DFT results

[DFT-PBEsol] Ti4MoRu3 (P4/mmm), point defect Hf_Ti (next to 8 Ru), 1 out of 16: mean density of states in a window of roughly ±0.4 eV centred on EF = 0.574 states/eV per atom
[WC] CdZn2S2Te (P3m1), (11-20) surface, 10.2 Å film: E_vac − E_CBM = 3.77 eV
[PBEsol+SOC] CaMn2Bi2 (P21/m) (remark: not the ground state): magnetic moment per atom = 1.35 Bohr magnetons per atom
[DFT-PBEsol] Pb6SSe2Te3 (P1), point defect F_i^×, supercell size: 24 atoms, reference: pure elements: ΔEf = -2.06 eV
[r2SCAN+rVV10] HfTiNi2 (R-3m), (11-20) surface, 8.3 Å film: specific surface energy = 2.30 J m-2
[DFT-PBEsol] TaWMoP3 (R3), point defect Cr_W, 1 out of 4: mean density of states in a window of roughly ±0.4 eV centred on EF = 0.471 states/eV per atom
[MACE-MPA-0 (machine-learned potential)] HfZrSe2Te2 (Pm), point defect Se_Te^× (site 1 of 4), supercell size: 24 atoms, reference: pure elements (remark: doubtful: it includes the strain energy of another functional's geometry): ΔEf = -0.69 eV
[DFT-PBEsol] Mn2CoNi (C2/m): average distance between Co and its 12 nearest neighbours = 2.428 Å, average distance between Ni and its 12 nearest neighbours = 2.434 Å
[DFT (r2SCAN)] YWAs3 (P21/m): average distance between W and its 5 nearest neighbours = 2.466 Å
[hybrid DFT (HSE06)] Rb2WClBr5 (I4mm), point defect V_Br^× (site 1 of 2), supercell size: 36 atoms, reference: pure elements (remark: doubtful: it includes the strain energy of another functional's geometry): ΔEf = 2.52 eV
[hybrid DFT (HSE06)] MnPd2Ga (I4/mmm), (100) surface, 7.9 Å film (remark: doubtful: it includes the strain energy of another functional's geometry): specific surface energy = 1.27 J m-2
[hybrid DFT (HSE06)] Ba3ScFe2O9 (P-3m1): mean density of states in a window of roughly ±0.4 eV centred on EF = 0.121 states/eV per atom, spin polarization ratio near the Fermi energy = 89.93 %, max. atomic spin moment ms = 3.376 μB
[PET-MAD-S 1.6 (machine-learned potential)] Ti8C3N2 (C2/m), point defect V_C^× (site 1 of 2), supercell size: 26 atoms, reference: pure elements: ΔEf = 2.62 eV
[DFT-PBEsol] Pb5SSe3Te (I4mm), (100) face, slab thickness = 8.7 Å: E_vac − E_VBM = 4.59 eV
[TPSS] wurtzite AlAs (P63mc): orientationally averaged effective hole mass (harmonic average) = 0.316 m0, median photon energy hν for optical transitions = 4.468 eV
[DFT-PBEsol] L12 ScAl3, point defect V_Al^×, supercell of 32 atoms: mean density of states in a window of roughly ±0.4 eV centred on EF = 0.354 states/eV per atom
[hybrid DFT (HSE06)] D03 Fe3Si: mean density of states in a window of roughly ±0.4 eV centred on EF = 0.583 states/eV per atom, spin polarization ratio near the Fermi energy = -61.42 %, max. atomic spin moment ms = 2.936 μB [experiment: ordered moment = 2.2 μB (DO3, for Fe, Fe [B] site, 8 Fe neighbours)]
[hybrid DFT (HSE06)] Mg14YSc (P4/mmm), neutral H interstitial, 64-atom cell: mean density of states in a window of roughly ±0.4 eV centred on EF = 0.419 states/eV per atom
[hybrid DFT (HSE06)] UO2Cl, 2D sheet: max. atomic spin moment ms = 1.051 μB
[PET-OMAD-S (machine-learned potential)] In2Te (P-3m1): atomic volume = 29.6 Å3/atom
[r2SCAN+SOC] ZrRh5Al4 (P4/mmm), (101) face, slab thickness = 8.7 Å: mean density of states in a window of roughly ±0.2 eV centred on EF = 0.410 states/eV per atom
[PET-MAD-S 1.6+D3(BJ) (machine-learned potential)] In2Ga5PAs6 (Cm), point defect Ge_As (site 1 of 6), 1 out of 18: energy of substitution = 1.24 eV
[optB88-vdW] LaSbO4 (C2/c), (001) face, slab thickness = 6.1 Å: E_vac − E_VBM = 5.68 eV
[hybrid DFT (HSE06)] Ni3AuSn6 (R-3m): mean density of states in a window of roughly ±0.2 eV centred on EF = 0.298 states/eV per atom
[DFT-PBEsol] GaAlN2 (Pna21), (010) face, slab thickness = 6.3 Å: E_vac − E_VBM = 5.90 eV
[SevenNet-0 (machine-learned potential)] Au2AgCuIn2 (P-4m2), point defect Cu_i^×, supercell size: 24 atoms, reference: pure elements (remark: doubtful: it relaxed to a cell whose proportions differ from the given one's by over 8%): ΔEf = -0.16 eV
[r2SCAN+SOC] Sc5SeS5 (C2/m) (remark: doubtful: it includes the strain energy of another functional's geometry): formation energy from the elements = -2.16 eV per atom
[r2SCAN-L] CrIr3 (P63/mmc), point defect V_Cr^×, supercell of 24 atoms, under iridium-rich conditions (remark: doubtful: it includes the strain energy of another functional's geometry): ΔEf = 1.43 eV
[r2SCAN+D4] LaAg2Al2 (I4/mmm): atomic volume = 21.3 Å3/atom
[EV93] Zn7Al (Fm-3m), Hg substituting for Al, 1 in 4: mean density of states in a window of roughly ±0.4 eV centred on EF = 0.312 states/eV per atom
[MACE-MPA-0 (machine-learned potential)] FeAl2Cd4 (C2/m): shear modulus (VRH average) = 22.11 GPa, Young's modulus E in the Hill approximation = 58.92 GPa, highest phonon frequency at q = 0 for the cell used in the calculation = 291.9 1/cm, alloy formation enthalpy from the Cmcm parent compounds FeAl6 and FeCd6 = 98.79 meV/atom, Poisson's ratio νH in the Hill approximation = 0.332, isotropic aggregate VP = 3.560 km/s
[DFT (r2SCAN)] SrCa2YPt (P2/m), point defect Ba_Sr, 1 out of 6 (remark: doubtful: it includes the strain energy of another functional's geometry): energy of substitution = 0.00 eV